- [TeO₂(H₃SiO₄)(OH)₃]2− in water, octahedral, singlet, ligand bound by 1 O, protonated at O ×3; ligand, in any protonation state: silicate: B3LYP-D4/C-PCM with no outer waters bond length from Te to the ligand's O 2.064 Å, shortest bond length from Te to oxo 1.889 Å, longest bond length from Te to oxo 1.895 Å, shortest bond length from Te to hydroxide 2.012 Å, longest bond length from Te to hydroxide 2.035 Å